Calculated properties

| Compound | Symmetry | System | Method | Remark | Result |
|---|---|---|---|---|---|
| TaC(001)/Ir(111) (rock-salt/fcc) heterostructure | - | stacking from bottom to top, 10:15 coincidence cell, strain ≤ 1.9%, close-packed rows rotated by 4° from one crystal to the next | PBEsol + SOC + Landauer transport | the same calculation in r2SCAN missed its lab check on sharp joins of pure metals; an idealized interface | area-specific resistance 1.57 fΩ m²; mode-averaged reflection probability of electrons injected from the bottom TaC electrode 55.2 %; 1 − T̄ for electrons incident from the upper Ir (T̄ = mean transmission probability) 76.4 %; Landauer–Büttiker conductance per unit area 0.4194 ×10¹⁵ S/m² |
| hydroxyl-covered monoclinic ZrO2(-111) with a bridging OH density of 4.5 × 10¹⁴ cm⁻² | - | I atom (no bond to the surface; accepting 3 H bonds from O) of reacted SiH2I2 (split into SiH2 (on O and Zr), I (on Zr) and I (with no bond to the surface)), surface coverage 0.75 nm⁻² | PBEsol ΔSCF on r2SCAN+rVV10 geometries | its lab check passed, but had no case like this; other products may be lower | I 3d5/2 binding energy (referenced to the vacuum level of the adsorbate-free surface, calibrated to one measured line) 622.91 eV |
| two-atom system of uncharged P and Nb in free space | - | lowest-energy state found, with respect to the isolated atoms | scalar-relativistic Hartree-Fock | not checked against measurements | two-body interaction energy at 1.8 Å separation 2.392 eV; two-body interaction energy at 2 Å separation 0.165 eV |
| MoH2Cp2 adsorbed on Mo(110) precovered with 11.4 NH per nm² | - | slab cell with a surface area of 1.75 nm² | rev-vdW-DF2 | it may split as it lands | net atoms-in-molecules (AIM) charge of the adsorbate -0.05 e; ΔΦ (after minus before adsorption) -0.12 eV; highest unscaled harmonic adsorbate frequency ω_max 3164 cm⁻¹ |
| fluorinated wz-ZnO(10-10), 11.9 F nm⁻² | - | reaction Zn(HCOO)* + F* + HCOOH(g) → Zn(HCOO)2* + HF(g) at a top Zn atom (originally bonded to 4 F and 1 O), 1.34 nm² slab cell | HSE06-D3(BJ)//r2SCAN+rVV10 | not checked against measurements; the surface is metastable, as it has a lower form | energy change on ligand uptake -0.61 eV |
| InGaZnO4 quenched into the amorphous state at 270 K ps⁻¹ | - | In atom (bonded to 5 O; 2.79 Å from the defect) at interstitial H (charge -1; as a hydroxyl; nearest metals In at 2.7 Å, In at 2.8 Å, Ga at 3.2 Å, In at 3.5 Å and Zn at 3.5 Å) | r2SCAN meta-GGA | such values missed their lab check, which had only other elements; a learned potential made the glass; it may ionize in a larger cell; metals trap two of the electrons, and in HSE06 such forms are almost never as stable as charge +1 | ¹¹⁵In C_Q -174 MHz; electric-field-gradient (EFG) asymmetry η 0.24 |
| near-interface N dangling bond back-bonded to two Si and one Ga for Si3N4 on polar GaN faces | - | 1.3 Å into the amorphous Si3N4 from interface 1, the Ga face, (0001), of GaN against Si3N4, total charge 0, reaction: N• + H2 → N-H + H | HISS | one path at one site in one model; the H2 is bound to the site; the released atom ends up bonded, not free; a doubtful saddle; no saddle lies above both ends; not checked against measurements | reverse activation energy 0.68 eV |
| a-In–Ga–Zn–O with cation ratio In:Ga:Zn = 10:1:1 | - | In atom (bonded to 6 O; 3.38 Å from the defect) at an O vacancy (charge +2; the missing O was bonded to 2 In and 1 Zn; nearest metals In at 2.1 Å, Zn at 2.2 Å, In at 2.6 Å, In at 3.3 Å and In at 3.4 Å) | HSE06 on r2SCAN geometries | such values missed their lab check, which had only other elements; a learned potential made the glass | ¹¹⁵In C_Q -284 MHz |
| GaN | P63mc, #186 | Sb substituting for Ga at the I2 intrinsic stacking fault on (0001), defect charge of 0 | r2SCAN meta-GGA | not checked against measurements; a lower structure may be missing | ΔE_seg (site adjacent to the fault plane, nearest position, negative = segregation favored) -0.064 eV; E_seg at the most stable site near the fault, negative for binding -0.069 eV; Δγ per 1% of sites (dilute random solution estimate) -1.4 mJ/m² |
| gas-phase dissociative ionization e⁻ + Sb(SiMe3)2 → Sb(SiMe3)⁺ (rearranged) + SiMe3 + 2 e⁻ | - | - | ωB97M-V//ωB97X-D3(BJ) | not checked against measurements | thermodynamic threshold energy at 0 K 10.19 eV |
| AlPt | P213, #198 | N interstitial | PBEsol + defect scattering theory | not checked against measurements; only the initial slope, as a whole at.% may add far less; may not be converged with the cell's size | residual resistivity per atomic percent in the dilute limit 140 μΩ cm per at.% |
| wurtzite CdS | P63mc | C on Cd's site, with the pure elements as reservoirs | HSE06 hybrid DFT | not checked against measurements | E_form (EF at midgap) 5.50 eV; equilibrium charge state for a mid-gap Fermi level 1 e; formation energy (charge +2, Fermi level at VBM) 3.32 eV; formation energy (charge +1, Fermi level at VBM) 4.39 eV; formation energy (charge 0, Fermi level at VBM) 6.61 eV |